DFT results

Ga5N2P2Sb (R3m), (11-20) surface, 3.6 Å film by DFT (r2SCAN) -> calculated min. direct gap 2.116 eV
LiLaGe2 (Pnma), (001) surface, 5.4 Å film by hybrid DFT (HSE06) -> calculated min. direct gap 0.379 eV
In2Ti2O7 (C2/m) by WC -> calculated min. direct gap 3.184 eV
bismuth orthoborate (P21/c), (100) surface, 12.4 Å film by hybrid DFT (HSE06) -> calculated min. direct gap 4.864 eV
ordered In0.5Ga0.5S (Cm), 2D sheet, 3 layers by HSE06+D3 -> calculated min. direct gap 2.951 eV
ScAgTe2O8 (Cmmm) by hybrid DFT (HSE06) -> calculated min. direct gap 0.841 eV
Cd2HgTe3, (100)-oriented slab, about 14 Å thick ({11-20} on the underlying hexagonal axes), with S for the outermost Te by hybrid DFT (HSE06) -> calculated min. direct gap 1.606 eV
RbCaCl3 (P4/mbm), (101) surface, 8.7 Å film by HSE12 -> calculated min. direct gap 6.475 eV